Computed values

elementary step CHCC* + * → CH* + C2* on Ru(10-15); harmonic transition-state theory on optB88-vdW//rev-vdW-DF2 (remark: the same calculation in rev-vdW-DF2 missed its lab check on barriers); log10 of the forward rate constant in s⁻¹ (200 °C) 1.3; log10 of the forward rate constant in s⁻¹ (300 °C) 3.3; log10 of the forward rate constant in s⁻¹ (400 °C) 4.8; log10 of the backward rate constant in s⁻¹ (300 °C, per site at unit coverages) -1.4